First-principles data

ZnAu2Mn (Fm-3m) by DFT-PBE → maximum atomic magnetic moment μ_max 3.90 μB, saturation magnetization 0.73 T, modulus of the electron spin polarization P(EF) 30 %, energetic preference for ferromagnetism over the lowest-lying alternative ordering 28 meV per magnetic atom; vs experiment: ZnAu2Mn (B2, Pm-3m): saturation moment per atom = 1.15 μB
FeRbF3 (C2/c) by r2SCAN+U (remark: the magnetic order is undecided) → maximum atomic magnetic moment μ_max 3.42 μB, saturation magnetization 0.56 T, energetic preference for ferromagnetism over the lowest-lying alternative ordering 0.0 meV per magnetic atom; vs experiment: FeRbF3 (Pm-3m): ordered moment = 4.6 μB (for Fe); FeRbF3 (phase not stated): saturation moment per atom = 0.103 μB (1.46 K, weak spontaneous moment)
MnGdO4 (I41/amd) by r2SCAN+U → maximum atomic magnetic moment μ_max 6.88 μB, saturation magnetization 0.00 T, energetic preference for ferromagnetism over the lowest-lying alternative ordering -4 meV per magnetic atom
V3BaS6 (P-1) by DFT-r2SCAN → maximum atomic magnetic moment μ_max 1.51 μB, saturation magnetization 0.25 T, energetic preference for ferromagnetism over the lowest-lying alternative ordering 3 meV per magnetic atom